DFT results

Si2(CN2)N2 (Aea2, no. 41) was studied in DD-r²SCANH, where its energy by which the lowest direct gap exceeds the band gap with the DD-r2SCANH functional equals 0.06 eV.
SrB4O7 (Pmn21, no. 31) was studied in DD-r²SCANH with spin-orbit coupling, where its energy by which the lowest direct gap exceeds the band gap with the DD-r2SCANH functional equals 0.36 eV.
(CNCl)4(CCl4) (P-4, no. 81) was studied in DD-r²SCANH, where its energy by which the lowest direct gap exceeds the band gap with the DD-r2SCANH functional equals 0.00 eV.
Within DD-r²SCANH with spin-orbit coupling, Pt4Si3P2S3 (R3, no. 146) is found to have an energy by which the lowest direct gap exceeds the band gap with the DD-r2SCANH functional of 0.16 eV.
Within DD-r²SCANH with spin-orbit coupling, La2TeI4 (C2/m, no. 12) is found to have an energy by which the lowest direct gap exceeds the band gap with the DD-r2SCANH functional of 0.26 eV.
Within DD-r²SCANH, KSc(SO4)2 (R3, no. 146) is found to have an energy by which the lowest direct gap exceeds the band gap with the DD-r2SCANH functional of 0.08 eV.
Within DD-r²SCANH with spin-orbit coupling, LaPCl (P21/c, no. 14) is found to have an energy by which the lowest direct gap exceeds the band gap with the DD-r2SCANH functional of 0.51 eV.
K3Na2Se4I (R-3m) was studied in DD-r²SCANH with spin-orbit coupling, where its energy by which the lowest direct gap exceeds the band gap with the DD-r2SCANH functional equals 0.00 eV.
Within DD-r²SCANH with spin-orbit coupling, KTaF6 (Fm-3m, no. 225) is found to have an energy by which the lowest direct gap exceeds the band gap with the DD-r2SCANH functional of 0.00 eV.
Within DD-r²SCANH with spin-orbit coupling, SrNb2O6 (P63/mcm) is found to have an energy by which the lowest direct gap exceeds the band gap with the DD-r2SCANH functional of 0.04 eV.
Na2PdC2 (P-3m1) was studied in DD-r²SCANH with spin-orbit coupling, where its energy by which the lowest direct gap exceeds the band gap with the DD-r2SCANH functional equals 0.12 eV.
CsAg2I2Cl (P4/mmm, no. 123) was studied in DD-r²SCANH with spin-orbit coupling, where its energy by which the lowest direct gap exceeds the band gap with the DD-r2SCANH functional equals 0.64 eV.
B2O3 (P61, no. 169) was studied in DD-r²SCANH, where its energy by which the lowest direct gap exceeds the band gap with the DD-r2SCANH functional equals 0.00 eV.
Within DD-r²SCANH with spin-orbit coupling, NaMoO2 (P-1, no. 2) is found to have an energy by which the lowest direct gap exceeds the band gap with the DD-r2SCANH functional of 0.11 eV.
Within DD-r²SCANH with spin-orbit coupling, Pb2MgF6 (I4/mmm, no. 139) is found to have an energy by which the lowest direct gap exceeds the band gap with the DD-r2SCANH functional of 0.02 eV.
Within DD-r²SCANH with spin-orbit coupling, TlSrPbTaO6 (R3, no. 146) is found to have an energy by which the lowest direct gap exceeds the band gap with the DD-r2SCANH functional of 0.29 eV.